First-principles data

C in Fd-3m, Re on C's site, charge -1 by r²SCAN => Re self-force constant (same in all directions) 58.6 eV/Å²
diamond cubic silicon, substitutional Re (ReSi), charge state -1 by PBEsol (remark: from a small supercell, whose images affect the defect strongly) => Re self-force constant (same in all directions) 21.6 eV/Å²